tetragonal ordered TlCd0.5Zn0.5F3 (space group P4/mmm) (under 2 GPa pressure) was studied in HSE06, where its calculated E_g^dir equals 5.177 eV.
Within HSE06, orthorhombic calcium peroxide (space group Immm) is found to have a calculated E_g^dir of 4.753 eV.
Within HISS, monoclinic LaSeO3F (space group P2_1/m) is found to have a calculated E_g^dir of 6.664 eV.
Within WC, trigonal AlBP2 (space group P3m1) (+1.5% uniaxial deformation along [1-100], cell otherwise fixed) is found to have a calculated E_g^dir of 1.106 eV.